Calculated properties

| Compound | Space group | Case | Functional | Remark | Result |
|---|---|---|---|---|---|
| BaClO₂Sb | #63 | point defect V_{O} | r2SCAN with HSE06 band edges | further charges may be stable | (2+/0) CTL above the VBM 1.53 eV; (2+/0) CTL below the CBM 2.45 eV; (0/-) CTL above the VBM 3.41 eV; (0/-) CTL below the CBM 0.57 eV; (-/2-) CTL above the VBM 3.86 eV; (-/2-) CTL below the CBM 0.12 eV |
| Cd3ZnO4 | Pmn21 | interstitial O | r2SCAN with HSE06 band edges | - | (+/0) CTL above the VBM 0.78 eV; (+/0) CTL below the CBM 0.52 eV |
| zincblende gallium(III) antimonide | #216 | point defect Mg_{Ga} | DD-RSH-CAM | - | (0/-) CTL above the VBM 0.02 eV; (0/-) CTL below the CBM 0.96 eV |
| lithium niobate-type magnesium titanium trioxide | - | point defect Co_{Mg} | HSE | - | (3+/2+) CTL above the VBM 0.12 eV; (3+/2+) CTL below the CBM 4.99 eV; (2+/+) CTL above the VBM 0.98 eV; (2+/+) CTL below the CBM 4.13 eV; (+/0) CTL above the VBM 1.91 eV; (+/0) CTL below the CBM 3.20 eV |
| BaMgTe₂ | #62 | point defect Li_{Mg} | r2SCAN+rVV10 with HSE06 band edges | further charges may be stable | (0/-) CTL above the VBM 0.42 eV; (0/-) CTL below the CBM 1.53 eV |
| Al4SiO8 | C2/m | Mg on Al's site, site 4i at 0.24 0 0.64 | r2SCAN with HSE06 band edges | further charges may be stable | (0/-) CTL above the VBM 1.64 eV; (0/-) CTL below the CBM 4.99 eV |
| WMoSe4 | Cmm2 | Ni on W's site | r2SCAN+rVV10 with HSE06 band edges | further charges may be stable | (+/0) CTL above the VBM 0.41 eV; (+/0) CTL below the CBM 1.08 eV; (0/-) CTL above the VBM 0.44 eV; (0/-) CTL below the CBM 1.06 eV; (-/3-) CTL above the VBM 1.31 eV; (-/3-) CTL below the CBM 0.19 eV |
| MgS₂Zn | #115 | point defect V_{S} | DD-RSH-CAM | further charges may be stable | (2+/0) CTL above the VBM 2.58 eV; (2+/0) CTL below the CBM 2.13 eV; (0/-) CTL above the VBM 4.26 eV; (0/-) CTL below the CBM 0.46 eV; (-/2-) CTL above the VBM 4.71 eV; (-/2-) CTL below the CBM 0.00 eV |